Simulation summary

W (Im-3m), substitutional Be (Be_W) | r²SCAN | ΔV_rel, 216-site supercell -4.8 Å3 | shortest defect–W distance 2.74 Å | Bader charge of the Be defect atom 1.04 e